* PdAu2Cu5 (space group P4/mmm), Au-site Li (Li_Au) (next to 8 Cu and 4 Pd), 1 in every 8 substituted: DFT (PBE) substitutional energy -0.3 eV
* LaYO3 (space group P3m1), Y-site Zr (Zr_Y), 1 in every 6 substituted: DFT (PBEsol) substitutional energy 2.1 eV
* ordered AlSe0.75S0.25 (space group P3m1), Al-site Ge (Ge_Al) (site 3 of 4), 1 in every 16 substituted: PBE+D3(BJ) (remark: doubtful) substitutional energy 1.6 eV
* HfZr4O10 (space group I4/m), (100) surface, 8.0 Å film: PBE0@PBE calculated minimum direct energy gap 3.131 eV
* Sc2TaNbO8 (space group P2): DFT (PBE) average electron effective mass 2.04 m0
* PdNi(0 0 1) slab (space group C2/m), 17.3 Å thick film: DFT-LDA total magnetic moment per atom 0.5 μ_B/atom
* LaFe2Si2 (space group I4/mmm), (101) surface, 15.0 Å film: rVV10 (remark: doubtful) average DOS within approximately ±0.2 eV of the Fermi level 0.934 states/eV per atom
* rutile VO2 (space group P42/mnm), (100) surface, 4.5 Å film: DFT (PBE) (remark: doubtful: it includes the strain energy of another functional's geometry) E_surf 0.7 J m-2
* Fe2NiO3 (space group I4/mmm), (001) surface, 6.5 Å film: DFT (PBE) calculated Eg 0.0 eV
* GeSb2Te4 (space group R3m), sheet, 1 layer: rev-vdW-DF2 (remark: doubtful) valence band maximum below the vacuum level 5.3 eV
* ordered ScIn0.5Al0.5O3 (space group R3), Al-site Ge (Ge_Al), 1 in every 4 substituted: PET-OMat-S (machine-learned potential) substitutional energy 4.2 eV
* BO2N (space group Pmm2), ultrathin sheet, 1-layer slab: DFT-LDA (remark: doubtful) valence band maximum below the vacuum level 7.8 eV